Compound & Space group & System & Method & Median phonon mean free path for heat conduction [nm] & κ-weighted median phonon speed [km/s] & Median lifetime of heat-carrying phonons [ps] \\
\hline
D022 Pt$_{3}$V & - & at 600 K & DFT-r2SCAN & 5.9 & 1.8 & 3.2 \\
Rb$_{3}$CsSe$_{2}$ & Pmc2$_{1}$, No. 26 & at 300 K & r²SCAN+rVV10 & 4.9 & 1.2 & 4.0 \\
BaLi$_{2}$SiO$_{4}$ & P6$_{3}$cm, No. 185 & at 300 K & DFT-r2SCAN & 6.0 & 1.8 & 3.3 \\
LaTeCl & P4/nmm, No. 129 & at 300 K & r²SCAN+rVV10 & 13 & 2.1 & 7.3 \\
ScFeMgO$_{4}$ & Imma, No. 74 & at 300 K & r²SCAN+U & 120 & 4.5 & 24 \\
MnCa$_{2}$SbO$_{6}$ & P$\bar{1}$, No. 2 & at 300 K & r²SCAN+U & 35 & 3.7 & 8.3 \\
Al$_{3}$GaN$_{4}$ & Pmn2$_{1}$, No. 31 & at 300 K & DFT-r2SCAN & 550 & 5.2 & 93 \\
tolbachite (CuCl$_{2}$) & C2/m, No. 12 & at 300 K & r²SCAN+rVV10 & 18 & 3.5 & 5.3 \\
CaNiGe2O6 & C2/c & at 300 K & r²SCAN+U & 26 & 3.2 & 8.0 \\
hexagonal LaBr$_{3}$ & - & at 600 K & r²SCAN+rVV10 & 5.3 & 1.7 & 2.7 \\
IrGaCaO$_{6}$ & P$\bar{3}$1c, No. 163 & at 600 K & DFT-r2SCAN & 11 & 2.6 & 4.0 \\
AlAuHf & F$\bar{4}$3m, No. 216 & at 300 K & DFT-r2SCAN & 180 & 2.1 & 73 \\
hexagonal LaCl3 & P63/m & at 300 K & r²SCAN+rVV10 & 19 & 2.1 & 7.3 \\
MoGaO$_{3}$ & C2/c, No. 15 & at 300 K & r²SCAN+U & 110 & 3.1 & 28 \\
Th$_{2}$FeSe$_{5}$ & C2/c, No. 15 & at 600 K & DFT-r2SCAN & 9.6 & 1.9 & 4.1 \\
Fe$_{5}$O$_{8}$ & C2/m, No. 12 & at 300 K & r²SCAN+U & 27 & 3.5 & 6.9 \\
SnNiO$_{3}$ & R$\bar{3}$, No. 148 & at 300 K & r²SCAN+U & 110 & 3.4 & 24 \\
Pt$_{2}$S$_{3}$ & R$\bar{3}$m, No. 166 & at 300 K & r²SCAN+rVV10 & 170 & 2.6 & 47 \\
Pt$_{2}$Fe$_{2}$O$_{7}$ & Fd$\bar{3}$m, No. 227 & at 600 K & r²SCAN+U & 31 & 3.7 & 7.8 \\
Sc$_{2}$S$_{3}$ & P$\bar{3}$m1, No. 164 & at 600 K & r²SCAN+rVV10 & 16 & 3.2 & 4.4 \\
Cu$_{2}$B$_{2}$Se$_{3}$S & C2, No. 5 & at 600 K & DFT-r2SCAN & 55 & 3.0 & 16 \\
LuOI & P4/nmm & at 600 K & r²SCAN+rVV10 & 3.0 & 2.4 & 1.5 \\
Sn$_{2}$Zn$_{2}$SbP$_{3}$ & C2, No. 5 & at 600 K & r²SCAN+rVV10 & 100 & 2.4 & 42 \\
LiVPO4 & Cmcm & at 300 K & r²SCAN+U & 41 & 3.9 & 9.6 \\